formula  system  functional  remark  inclination of the molecular tails to the surface normal [deg]
clean Ti(0001)  ordered monolayer of the carboxylic acid C7H6O2 (R-COOH → RCOO* + ½ H2, R = phenyl), 3.37 molecules per nm², 1 per cell  rev-vdW-DF2  this kind of calculation missed its lab check; r2SCAN+rVV10's magnetism here may be an artefact; such tilts were far too large; a carboxylate has bent over, and binds through its carbon too; without spin, though the layer may be magnetic  25
bare wurtzite ZnO(10-10)  ordered monolayer of the amine C10H6F17N (R-NH2 → RNH2*, R = 1H,1H,2H,2H-perfluorodecyl), 1.99 molecules per nm², 1 per cell  rev-vdW-DF2  this kind of calculation missed its lab check; such tilts were far too large  62
H-passivated diamond(111) surface, with every outermost C atom capped by one H  ordered monolayer of the alkyne C20H38 (C-H* + R-C≡CH → C-CH=CHR*, R = octadecyl), 4.56 molecules per nm², 1 per cell  rev-vdW-DF2  this kind of calculation missed its lab check; such tilts were far too large  39
bare θ-TaN(0001), ending in Ta  ordered monolayer of the carboxylic acid C19H38O2 (R-COOH → RCOO* + ½ H2, R = octadecyl), 4.48 molecules per nm², 1 per cell  rev-vdW-DF2  this kind of calculation missed its lab check; such tilts were far too large; a carboxylate has bent over, and binds through its carbon too  40
H–Ge(111) (one H on each surface Ge)  ordered monolayer of the alkyne C14H26 (Ge-H* + R-C≡CH → Ge-CH=CHR*, R = dodecyl), 3.61 molecules per nm², 1 per cell  rev-vdW-DF2  this kind of calculation missed its lab check; such tilts were far too large  52
clean Al(111)  ordered monolayer of the sulfonic acid C4H10O3S (R-SO3H → RSO3* + ½ H2, R = butyl), 3.63 molecules per nm², 1 per cell  rev-vdW-DF2  this kind of calculation missed its lab check; such tilts were far too large  38
clean Ni(111)  ordered monolayer of the phosphonic acid C6H7O3P (R-PO(OH)2 → RPO3* + H2, R = phenyl), 3.21 molecules per nm², 1 per cell  rev-vdW-DF2  this kind of calculation missed its lab check; such tilts were far too large  10
clean Ta(110)  ordered monolayer of the phosphonic acid C8H19O3P (R-PO(OH)2 → RPO3* + H2, R = octyl), 4.35 molecules per nm², 1 per cell  rev-vdW-DF2  this kind of calculation missed its lab check; such tilts were far too large  36
uncoated rutile-phase SnO$_{2}$(110)  ordered monolayer of the thiol C6HF5S (R-SH → RS* + H*, R = pentafluorophenyl, H* on a surface anion), 2.33 molecules per nm², 1 per cell  rev-vdW-DF2  this kind of calculation missed its lab check; sensitive to the slab's thickness; such tilts were far too large  54
pristine AlN(10$\bar{1}$0)  ordered monolayer of the amine C4H11N (R-NH2 → RNH2*, R = butyl), 3.24 molecules per nm², 1 per cell  rev-vdW-DF2  this kind of calculation missed its lab check; such tilts were far too large; protons moved, so the layer isn't quite the equation's product  64
bare Pt(111)  ordered monolayer of the alkyne C12H5F17 (R-C≡CH → RCC* + ½ H2, R = 1H,1H,2H,2H-perfluorodecyl), 2.5 molecules per nm², 1 per cell  rev-vdW-DF2  this kind of calculation missed its lab check; such tilts were far too large  54
bare monoclinic ZrO2(001)  ordered monolayer of the carboxylic acid C19H38O2 (R-COOH → RCOO* + H*, R = octadecyl, H* on a surface anion), 3.73 molecules per nm², 1 per cell  rev-vdW-DF2  this kind of calculation missed its lab check; such tilts were far too large; includes a rearrangement of the surface  49